When the recoil ejection of MoH from the surface of initially bare Mo(110), then modified (added H: 7.2 per nm²) (kick along the outward normal to the group MoH as a whole with ligands that it shared with its neighbours, which has 10 Mo-Mo, 1 Mo-H and 2 H-Mo bonds to the surface and whose Mo lies 1.11 Å below the highest atom, 0.84 nm² cell at 0 K) is calculated with r2SCAN meta-GGA, the mean Bader charge ⟨q_H⟩ of its bonding partners before the recoil is -0.43 e and the mean Bader charge ⟨q_Mo⟩ of its bonding partners before the recoil is 0.11 e.